Calculated properties

strontium trisulfide (space group P-42<sub>1</sub>m, no. 113), (101) slab, S termination above Sr, from the bulk band edges; HSE; electron affinity 2.8 eV
Li2Ta4O11 (space group R-3c), (10-14) surface, ending in O (out of TaO2) over Li, TaO (out of TaO2) and O; r²SCAN; outer atoms move out from slab middle (O) 0.37 Å
ScAsS<sub>3</sub> (space group Pnma, no. 62), Sc on the As site (Sc<sub>As</sub>), optimal growth conditions for forming the defect; r2SCAN+rVV10 with HSE06 band edges; formation energy with Fermi level at valence band top (charge +2) 0.62 eV; formation energy with Fermi level at valence band top (charge 0) 0.60 eV
PbAgLi<sub>2</sub> (space group F-43m, no. 216), (111) slab, half a plane of Li termination above Ag; r²SCAN; work function 3.4 eV
SrPtAuSn2 (space group P4/nmm), (100) surface, ending in SrPtAuSn2 over SrPtAuSn2; r²SCAN; outer atoms move out from slab middle (Sr) -0.22 Å; outer atoms move out from slab middle (Pt) -0.22 Å; outer atoms move out from slab middle (Au) -0.18 Å
Fe2P-type Pt<sub>2</sub>Ge, (0001) slab, Pt<sub>3</sub>Ge<sub>2</sub> termination above Pt<sub>3</sub>Ge; r²SCAN; work function 5.0 eV
SrLa2O4 (space group Fd-3m), O vacancy, in the growth that favours it most; r2SCAN with HSE06 band edges (remark: further charges may be stable); formation energy with Fermi level at valence band top (charge +2) -6.34 eV; formation energy with Fermi level at valence band top (charge +1) -3.53 eV; formation energy with Fermi level at valence band top (charge 0) 0.59 eV
ordered Sr<sub>0.75</sub>Ca<sub>0.25</sub>O (space group Cmmm, no. 65), (221) slab, SrCaO<sub>2</sub> termination above Sr<sub>2</sub>O<sub>2</sub>, from the bulk band edges; r²SCAN; ionization potential 4.1 eV